compound  space group  case  theory  magnetic moment of Pt (in the lowest state) [μB]  relaxation volume (in the lowest state) [Å³]  shortest Pt-Ti distance (in the lowest state) [Å]  shortest Pt-N distance (in the lowest state) [Å]
titanium nitride  Fm-3m  vacancy-mediated platinum diffusion, substitutional on the N site, paired with V_N  r²SCAN  0.0  15.9  2.36  3.01